First-principles data

gaseous BEt, name: ethylboron by G0W0@ωB97X-D3(BJ)//ωB97X-D3(BJ) → ionisation energy of occupied level 1, counted from the highest, degenerate levels grouped 8.7 eV, ionisation energy of occupied level 2, counted from the highest, degenerate levels grouped 13.6 eV, ionisation energy of occupied level 3, counted from the highest, degenerate levels grouped 14.1 eV, ionisation energy of occupied level 4, counted from the highest, degenerate levels grouped 16.2 eV, ionisation energy of occupied level 5, counted from the highest, degenerate levels grouped 16.2 eV
gaseous Zr(NCO)(OMe)3, name: (isocyanato)trimethoxozirconium by G0W0@ωB97X-D3(BJ)//ωB97X-D3(BJ) (remark: not checked against measurements) → ionisation energy of occupied level 1, counted from the highest, degenerate levels grouped 10.3 eV, ionisation energy of occupied level 2, counted from the highest, degenerate levels grouped 10.5 eV, ionisation energy of occupied level 3, counted from the highest, degenerate levels grouped 11.0 eV, ionisation energy of occupied level 4, counted from the highest, degenerate levels grouped 11.6 eV, ionisation energy of occupied level 5, counted from the highest, degenerate levels grouped 15.0 eV, ionisation energy of occupied level 6, counted from the highest, degenerate levels grouped 15.3 eV
gaseous Y(OH)(OEt)2, name: diethoxo(hydroxo)yttrium by G0W0@ωB97X-D3(BJ)//ωB97X-D3(BJ) (remark: not checked against measurements) → ionisation energy of occupied level 1, counted from the highest, degenerate levels grouped 9.7 eV, ionisation energy of occupied level 2, counted from the highest, degenerate levels grouped 10.0 eV, ionisation energy of occupied level 3, counted from the highest, degenerate levels grouped 10.9 eV, ionisation energy of occupied level 4, counted from the highest, degenerate levels grouped 13.0 eV, ionisation energy of occupied level 5, counted from the highest, degenerate levels grouped 13.7 eV, ionisation energy of occupied level 6, counted from the highest, degenerate levels grouped 15.0 eV
gaseous ReO(OMe), name: methoxooxorhenium by G0W0@ωB97X-D3(BJ)//ωB97X-D3(BJ) (remark: not checked against measurements) → ionisation energy of occupied level 1, counted from the highest, degenerate levels grouped 7.7 eV, ionisation energy of occupied level 2, counted from the highest, degenerate levels grouped 9.0 eV, ionisation energy of occupied level 3, counted from the highest, degenerate levels grouped 9.7 eV, ionisation energy of occupied level 4, counted from the highest, degenerate levels grouped 12.1 eV, ionisation energy of occupied level 5, counted from the highest, degenerate levels grouped 12.3 eV, ionisation energy of occupied level 6, counted from the highest, degenerate levels grouped 12.9 eV